1. Fe3Si/AlGaN2 (000-1) stack: r2SCAN with HSE06 band edges (remark: this method failed its lab check) electron barrier 1.67 eV, hole barrier 2.51 eV
2. Ir (001) on TiO2-terminated BaTiO3 (001): r2SCAN+rVV10 with HSE06 band edges electron barrier 0.39 eV
3. Cr (100) (Im-3m) on CdBr2 (0001) (P6_3mc) [4H polytype]: r2SCAN+rVV10 with HSE06 band edges (remark: this method failed a lab check: a barrier's change between two metals on one substrate) electron barrier 0.32 eV, hole barrier 3.57 eV
4. Ni (111) on Ta2O5 (100): r2SCAN+rVV10 with HSE06 band edges electron barrier 1.02 eV